Calculated properties

NaLi2LaP2 [P-3m1], (11-20) surface, 8.6 Å film by MS0 => calculated direct gap Eg,dir 1.597 eV